Simulation summary

Task: estimate the TASK on r2SCAN geometries result for InGaZnO4 (R3m) doped with niobium to 7.7×10²⁰ atoms/cm³ (6.25% of the gallium sites) (crystalline, Ga and Zn in distinct layers, ordered neutral dopants, lattice constants fixed at pristine r2SCAN values, dopant site symmetry m, SOC neglected) (remark: not checked against measurements; another form is close in energy, and other methods may prefer it).
Answer: mean energy of the second-lowest minority-spin Nb d level in the conduction band (above the valence band edge) 5.32 eV, bottom of the second-lowest minority-spin Nb d level in the conduction band (above the valence band edge) 5.13 eV, top of the second-lowest minority-spin Nb d level in the conduction band (above the valence band edge) 5.53 eV, filling of the second-lowest minority-spin Nb d level in the conduction band 0.0 % and share on Nb of the second-lowest minority-spin Nb d level in the conduction band 56 %